Crystal & Symmetry & Method & Result \\
\hline
Re2Pt & Cmcm & r²SCAN & ρ 21.39 g/cm³; energy above the lowest-energy combination of other phases 59 meV per atom; cohesive energy 7.11 eV/atom; DOS at the Fermi level 0.48 per eV per atom \\
Ca2HfZrN4 & R-3m & r²SCAN & ρ 6.42 g/cm³; energy above the lowest-energy combination of other phases 1 meV per atom; cohesive energy 6.21 eV/atom \\
Ba8Ti3SiS16 & Pm & r²SCAN & ρ 3.74 g/cm³; energy above the lowest-energy combination of other phases 0 meV per atom; cohesive energy 5.01 eV/atom \\
BeCrO4 & I-4 & r²SCAN & ρ 2.33 g/cm³; cohesive energy 5.22 eV/atom \\